DFT results

| Crystal | Space group | Functional | Result | experimental value |
|---|---|---|---|---|
| BeSiAsP (012) | I2₁2₁2₁, orthorhombic | DFT (r2SCAN) | surface energy 1.1 J/m2 | - |
| cohenite (iron carbide) | - | DFT (r2SCAN) | largest atomic moment 2.45 μB; magnetisation 2.11 T; size of the spin polarisation at Fermi level 42 %; lead of parallel spins over the best other order 130 meV per magnetic atom | saturation magnetisation 1.2 T (cementite, saturation induction, approximate) |
| NaPtAlO₄ | Imma, orthorhombic | r2SCAN+rVV10 | shear modulus 61 GPa; Young's modulus 162 GPa | - |
| Mg2AsN3 | Cmc21 | derived from diffusion Monte Carlo on cohesion (with LDA's fixed nodes) and from the RPA on formation and cohesion (on r2SCAN's orbitals) | shortfall of the RPA's cohesive energy 0.15 eV per atom | - |